We ran r²SCAN+SOC on tetragonal Ru$_4$ZnGa$_5$ (P4/mmm, #123) and found that its E$_{form}$ is -0.27 eV/atom.
We ran r²SCAN+D3(BJ) on Re4Se5Te3 (P3m1) and found that its E$_{form}$ is 0.00 eV/atom.
When tetragonal Pt$_2$Ni$_2$AgRu$_3$ (I4mm, #107) is calculated with DFT-LDA (remark: doubtful: it includes the strain energy of another functional's geometry), the E$_{form}$ is 0.23 eV/atom.
We ran RPA@r²SCAN on tetragonal CaPt$_3$B (P4mm, #99) and found that its E$_{form}$ is -0.68 eV/atom.
When tetragonal La$_2$Ni$_4$ZnGa$_3$ (P$\bar{4}$m2, #115) is calculated with MACE-MPA-0 (machine-learned potential), the E$_{form}$ is -0.52 eV/atom.
We ran GGA-PBEsol on tetragonal MoCoSi (P4/nmm, #129) and found that its E$_{form}$ is -0.47 eV/atom.
When orthorhombic PdCo$_2$PtGe$_2$ (Amm2, #38) is calculated with HSE (remark: doubtful: it includes the strain energy of another functional's geometry), the E$_{form}$ is -0.37 eV/atom.
We ran RPA@r²SCAN on trigonal ordered In$_{0.5}$Sc$_{0.5}$BN$_2$ (P3m1, #156) and found that its E$_{form}$ is -0.32 eV/atom.
We ran MACE-MPA-0 (machine-learned potential) on tetragonal Pd$_5$Co$_2$Sn (I4/mmm, #139) and found that its E$_{form}$ is -0.19 eV/atom.
When rhombohedral ordered Ba$_{0.25}$Sr$_{0.5}$Ca$_{0.25}$Zr$_{0.5}$Ti$_{0.5}$O$_3$ (R3m, #160) is calculated with GGA-PBEsol, the E$_{form}$ is -3.30 eV/atom.
We ran GGA-PBEsol on tetragonal Sc$_2$CrAu$_9$ (P4/mmm, #123) and found that its E$_{form}$ is -0.30 eV/atom.
When Ti3W3Al2C4 (P3m1) is calculated with DFT-LDA, the E$_{form}$ is -0.60 eV/atom.
When rhombohedral Cs$_4$CrSnBr$_{12}$ (R$\bar{3}$m, #166) is calculated with HSE (remark: doubtful: it includes the strain energy of another functional's geometry), the E$_{form}$ is -1.36 eV/atom.
When Sn3SeS3Te2 (P3m1) is calculated with vdW-DF3-opt2 (remark: doubtful: it includes the strain energy of another functional's geometry), the E$_{form}$ is -0.29 eV/atom.
When tetragonal SrMg$_4$Ag$_5$ (P4/mmm, #123) is calculated with GGA-PBEsol, the E$_{form}$ is -0.21 eV/atom.
We ran DFT-LDA on Cu3VS3Te (R3m) and found that its E$_{form}$ is -0.59 eV/atom.
When monoclinic NiPdPt$_6$Ge$_4$ (Pm, #6) is calculated with r²SCAN (remark: doubtful: it includes the strain energy of another functional's geometry), the E$_{form}$ is -0.36 eV/atom.
When cubic SrAu$_4$Sn (F$\bar{4}$3m, #216) is calculated with GGA-PBEsol, the E$_{form}$ is -0.42 eV/atom.
When HgZn5S5Se (P3m1) is calculated with revTPSS, the E$_{form}$ is -0.58 eV/atom.
When rhombohedral Ti$_2$CuAl$_4$ (R$\bar{3}$m, #166) is calculated with SevenNet-0 (machine-learned potential) (remark: doubtful: it relaxed to a cell whose proportions differ from the given one's by over 8%), the E$_{form}$ is -0.24 eV/atom.
We ran GGA-PBEsol on tetragonal ordered IrNiGe$_{0.5}$Si$_{0.5}$ (P4mm, #99) and found that its E$_{form}$ is -0.35 eV/atom.
When tetragonal Ru$_5$Ni$_4$ (I4/mmm, #139) is calculated with GGA-PBEsol, the E$_{form}$ is 0.12 eV/atom.
We ran GGA-PBEsol on tetragonal SmAgAuGa$_2$ (P4/nmm, #129) and found that its E$_{form}$ is -0.47 eV/atom.
When tetragonal Y$_4$ScSb$_5$ (I4/m, #87) is calculated with HSE (remark: doubtful: it includes the strain energy of another functional's geometry), the E$_{form}$ is -1.33 eV/atom.